First-principles data

We ran LDA on a neutral vacancy on the O sublattice (V$_{\mathrm{O}}$) (next to 2 Ge and 1 Si) in ordered Ge$_{0.5}$Si$_{0.5}$O$_{2}$ [P$\bar{4}$2$_{1}$m, tetragonal] (24-atom cell, from the pure elements) (remark: doubtful: it includes the strain energy of another functional's geometry) and found that its defect formation enthalpy ΔH$_{f}$ is 5.32 eV.
We ran LDA on Te substituting for Ag in delafossite AgInO2 [R-3m] (14.3% Te) (remark: doubtful) and found that its total spin magnetic moment of the cell is 0.122 Bohr magnetons and its largest single-site spin moment (m$_{max}$) is 0.027 Bohr magnetons.
When As substituting for Se (site 3 of 4) in Ga8Te3Se4S [P1] (1 in 8) is calculated with rVV10, the unit-cell edge length a is 3.966 Å, the unit-cell edge length b is 6.876 Å, the c lattice constant is 16.48 Å, the average distance from the dopant site to its 3 nearest neighbors is 2.457 Å and the per-atom volume change ΔV/V$_{0}$ is -0.938 %.
When Hf$_{3}$Zr$_{3}$GaBi$_{2}$ [P$\bar{6}$2m, hexagonal] is calculated with SCAN, the average DOS within approximately ±0.4 eV of the Fermi level is 0.400 states/eV per atom.
We ran optB88-vdW on the (11-20) surface of HgAsP [R3m] (8.7 Å film) and found that its CBM depth below vacuum is 4.56 eV.
We ran HSEsol on MnFePt$_{6}$Ni [Fmm2, orthorhombic] and found that its calculated band gap is 0.00 eV.
We ran SevenNet-0 (machine-learned potential) on Cs$_{2}$PtF$_{4}$Cl$_{2}$ [I4/mmm, tetragonal] and found that its elastic stiffness c44 is 2.91 GPa, its Poisson's ratio (Hill) is 0.340, its longitudinal wave speed c$_{L}$ in a polycrystal is 1.979 km/s, its polycrystalline shear wave velocity is 0.974 km/s and its θ$_{D}$ from elastic constants is 112.5 K.
When Cl substituting for O (6-fold site) in K3NO3 [I4cm] (1 in 12) is calculated with r²SCAN+D4, the total spin magnetic moment of the cell is 1 Bohr magnetons and the largest single-site spin moment (m$_{max}$) is 0.194 Bohr magnetons.
We ran r2SCAN on dizirconium silicide [I4/mcm, tetragonal] and found that its unit-cell edge length a is 6.628 Å and its c lattice constant is 5.298 Å. In the lab, it shows a = 6.612, c = 5.294 Å (CuAl2 type (C16), X-ray diffraction).
When Ti$_{2}$Ni$_{12}$AlGa [I4/mmm, tetragonal] is calculated with OFR2, the average DOS within approximately ±0.4 eV of the Fermi level is 0.784 states/eV per atom.
We ran HSE06 on cesium hexachlorocerate(IV) [P$\bar{3}$m1, trigonal] and found that its calculated smallest valence-to-conduction band gap at the same k-point is 3.381 eV.
We ran SevenNet-0 (machine-learned potential) on Co8Mn3AlGa4 [Pm-3m] and found that its Voigt–Reuss–Hill shear modulus is 60.55 GPa, its Young's modulus E in the Hill approximation is 164.1 GPa, its highest phonon frequency at q = 0 for the cell used in the calculation is 308.0 cm-1, its enthalpy of mixing ΔH$_{mix}$ from the Fm$\bar{3}$m end members Co$_{2}$MnGa and Co$_{2}$AlGa is 13.50 meV/atom, its Poisson's ratio (Hill) is 0.355 and its longitudinal wave speed c$_{L}$ in a polycrystal is 5.698 km/s.